Calculated properties

CoSi2, B step (close-packed, with a triangular microfacet) on the (111) surface, fluorite structure, unreconstructed, terrace ending in a whole Si-Co-Si layer, one layer high, from the vicinal (221) surface with terraces 10.8 Å wide, lowest-energy edge termination in PBEsol at midway chemical potentials, whose least coordinated atom is Co with 6 neighbours, stoichiometric; DFT-PBEsol; reduction in step energy per period due to relaxation 29 meV; number of missing neighbors within 2.76 Å per step period, in excess of those of the terraces 1.33; repeat distance along the step 3.76 angstrom; step height 3.07 angstrom